First-principles data

RhPd$_{2}$Pt$_{5}$ [Fmmm, orthorhombic]
functional: r²SCAN
ρλ along the worst axis: 7.42 ×10⁻¹⁶ Ω m²
transport spin polarization P$_{t}$: 12 %

Ca$_{2}$PdAu$_{3}$Al$_{4}$ [P$\bar{4}$m2, tetragonal]
functional: r²SCAN
ρλ along the worst axis: 28.6 ×10⁻¹⁶ Ω m²

CaYNi$_{4}$P$_{4}$ [P4/mmm, tetragonal]
functional: r²SCAN
ρλ along the worst axis: 14.7 ×10⁻¹⁶ Ω m²

Ca2Ag3Al [P63/mmc]
functional: r²SCAN
ρλ along the worst axis: 26.7 ×10⁻¹⁶ Ω m²

Sr$_{2}$Pd$_{3}$CuSi$_{2}$ [P3m1, trigonal]
functional: r²SCAN
ρλ along the worst axis: 137 ×10⁻¹⁶ Ω m²

Ca$_{2}$PtSb [P2$_{1}$/m, monoclinic]
functional: r2SCAN+rVV10
ρλ along the worst axis: 74.8 ×10⁻¹⁶ Ω m²

Ba$_{6}$Pt$_{2}$Ag [R3, rhombohedral]
functional: r²SCAN
ρλ along the worst axis: 49.3 ×10⁻¹⁶ Ω m²

Zr$_{5}$CuAl$_{2}$ [Pbam, orthorhombic]
functional: r²SCAN
ρλ along the worst axis: 28.9 ×10⁻¹⁶ Ω m²

Y$_{3}$Mg$_{9}$Rh$_{2}$ [Immm, orthorhombic]
functional: r²SCAN
ρλ along the worst axis: 22.1 ×10⁻¹⁶ Ω m²

Ba8Pd3Pt [R-3m]
functional: r2SCAN+rVV10
ρλ along the worst axis: 42.7 ×10⁻¹⁶ Ω m²

HoPdTl [P$\bar{6}$2m, hexagonal]
functional: r²SCAN
ρλ along the worst axis: 30.8 ×10⁻¹⁶ Ω m²

ScCu$_{3}$Zn$_{9}$ [C2/m, monoclinic]
functional: r²SCAN
ρλ along the worst axis: 12.6 ×10⁻¹⁶ Ω m²

Mg$_{5}$ZnIn$_{2}$ [P6$_{3}$/mmc, hexagonal]
functional: r²SCAN
ρλ along the worst axis: 29.3 ×10⁻¹⁶ Ω m²

Ba$_{2}$Zn$_{3}$InAl$_{4}$ [P$\bar{4}$m2, tetragonal]
functional: r²SCAN
ρλ along the worst axis: 29.1 ×10⁻¹⁶ Ω m²

Y$_{8}$As$_{3}$PSe$_{3}$ [R$\bar{3}$m, rhombohedral]
functional: r2SCAN+rVV10
ρλ along the worst axis: 27.8 ×10⁻¹⁶ Ω m²

NiIr$_{2}$O$_{6}$ [P4$_{2}$/mnm, tetragonal]
functional: r2SCAN+U
ρλ along the worst axis: 79.2 ×10⁻¹⁶ Ω m²
transport spin polarization P$_{t}$: -5 %

Y$_{2}$Pd$_{3}$ZnAl$_{4}$ [P$\bar{4}$m2, tetragonal]
functional: r²SCAN
ρλ along the worst axis: 23.0 ×10⁻¹⁶ Ω m²

Hf$_{3}$Fe$_{2}$Co [P4/mmm, tetragonal]
functional: r²SCAN
ρλ along the worst axis: 18.1 ×10⁻¹⁶ Ω m²

Mg3Pd2Zn7 [R-3m]
functional: r²SCAN
ρλ along the worst axis: 13.4 ×10⁻¹⁶ Ω m²

K2PuSnTe4 [P2/m]
functional: r2SCAN+rVV10
ρλ along the worst axis: 901 ×10⁻¹⁶ Ω m²

Ca$_{3}$RhIn$_{3}$Sn$_{2}$ [P$\bar{6}$2m, hexagonal]
functional: r²SCAN
ρλ along the worst axis: 20.5 ×10⁻¹⁶ Ω m²

Y$_{5}$BiTe$_{5}$ [C2/m, monoclinic]
functional: r2SCAN+rVV10
ρλ along the worst axis: 35.6 ×10⁻¹⁶ Ω m²

V4CrMn5 [P4/mmm]
functional: r²SCAN
ρλ along the worst axis: 14.8 ×10⁻¹⁶ Ω m²
transport spin polarization P$_{t}$: 86 %

Th$_{2}$Al$_{7}$ [Pbam, orthorhombic]
functional: r²SCAN
ρλ along the worst axis: 23.1 ×10⁻¹⁶ Ω m²

La$_{4}$Pd$_{3}$Si [Pmm2, orthorhombic]
functional: r²SCAN
ρλ along the worst axis: 69.6 ×10⁻¹⁶ Ω m²

BaAu$_{2}$Al$_{2}$ [I4/mmm, tetragonal]
functional: r²SCAN
ρλ along the worst axis: 28.2 ×10⁻¹⁶ Ω m²

Y$_{2}$Co$_{3}$ [Cmce, orthorhombic]
functional: r²SCAN
ρλ along the worst axis: 59.4 ×10⁻¹⁶ Ω m²

GeAs$_{3}$ [R$\bar{3}$m, rhombohedral]
functional: r2SCAN+rVV10
ρλ along the worst axis: 23.1 ×10⁻¹⁶ Ω m²

YbFe$_{2}$Ge$_{2}$ [I4/mmm, tetragonal]
functional: r²SCAN
ρλ along the worst axis: 13.0 ×10⁻¹⁶ Ω m²
transport spin polarization P$_{t}$: 41 %

InGa$_{8}$ [I4/mmm, tetragonal]
functional: r²SCAN
ρλ along the worst axis: 7.47 ×10⁻¹⁶ Ω m²

LaZnSn [P$\bar{6}$m2, hexagonal]
functional: r²SCAN
ρλ along the worst axis: 98.2 ×10⁻¹⁶ Ω m²

Ag$_{5}$Au$_{4}$Zn [P$\bar{1}$, triclinic]
functional: r²SCAN
ρλ along the worst axis: 12.2 ×10⁻¹⁶ Ω m²